gas-phase dissociative ionization e⁻ + AlF3(SMe2) → AlF3⁺ + Me2S + 2 e⁻ by ωB97M-V//ωB97X-D3(BJ) (remark: not checked against measurements; unsure, as CCSD(T) disagrees) → thermodynamic threshold energy at 0 K 15.43 eV
gas-phase dissociative ionization e⁻ + GaMe2(CF3) → GaMe2 + CF3⁺ + 2 e⁻ by CCSD(T)//ωB97X-D3(BJ) (remark: not checked against measurements) → thermodynamic threshold energy at 0 K 12.40 eV
gas-phase dissociative electron attachment e⁻ + SeMeBr → SeBr + CH3⁻ by r²SCAN-D4//ωB97X-D3(BJ) (remark: not checked against measurements) → thermodynamic threshold energy at 0 K 2.48 eV
process VO2Br(g) + e⁻ → VOBr(g) + O⁺(g) + 2e⁻ by ωB97M-V//ωB97X-D3(BJ) (remark: not checked against measurements; unsure, as CCSD(T) disagrees) → thermodynamic threshold energy at 0 K 18.69 eV
the gas-phase dissociative ionization e⁻ + RhO(OH) → RhO⁺ + OH + 2 e⁻ by PBE0-D3(BJ)//ωB97X-D3(BJ) (remark: not checked against measurements) → thermodynamic threshold energy at 0 K 11.77 eV
production of SH⁻ plus SbCl2 by dissociative attachment of a free electron to vapor-phase SbCl2(SH) by PBE0-D3(BJ)//ωB97X-D3(BJ) (remark: not checked against measurements) → thermodynamic threshold energy at 0 K 0.40 eV
gas-phase dissociative ionization e⁻ + InMe2(iPr) → InMe2 + iPr⁺ + 2 e⁻ by CCSD(T)//ωB97X-D3(BJ) (remark: not checked against measurements) → thermodynamic threshold energy at 0 K 9.77 eV
electron-impact dissociative attachment of SeBr(NH2) gas forming Se(NH2) and Br⁻ by PBE0-D3(BJ)//ωB97X-D3(BJ) (remark: not checked against measurements) → thermodynamic threshold energy at 0 K -1.11 eV
reaction B(NH2)(g) + e⁻ → B⁺(g) + NH2⁻(g) + e⁻ by r²SCAN-D4//ωB97X-D3(BJ) (remark: not checked against measurements) → thermodynamic threshold energy at 0 K 13.66 eV
GaF(NH2)⁻ formation by electron attachment to gas-phase GaF2(NH2) with loss of a neutral fluorine atom by CCSD(T)//ωB97X-D3(BJ) (remark: not checked against measurements) → thermodynamic threshold energy at 0 K 3.40 eV
gas-phase dissociative ionization e⁻ + SnMeF2 → SnMeF + F⁺ + 2 e⁻ by ωB97M-V//ωB97X-D3(BJ) (remark: not checked against measurements) → thermodynamic threshold energy at 0 K 20.98 eV
gas-phase dissociative ionization e⁻ + Te(vinyl) → Te + C2H3⁺ + 2 e⁻ by ωB97M-V//ωB97X-D3(BJ) (remark: not checked against measurements) → thermodynamic threshold energy at 0 K 11.11 eV